First-principles data

Cu7Ni in Fm-3m, cubic was studied in PBEsol, where its density of electronic states g(E) within roughly 0.2 eV on either side of the Fermi level equals 0.321 states/eV per atom, its G_VRH equals 64.23 GPa, its VRH Young's modulus equals 171.5 GPa, its C11 equals 216.9 GPa, its C12 equals 151.5 GPa and its C44 equals 100.7 GPa.
AlB2-type NbB2 was studied in WC, where its density of electronic states g(E) within roughly 0.2 eV on either side of the Fermi level equals 0.343 states/eV per atom and its average Fermi velocity equals 8.178 10⁵ m/s.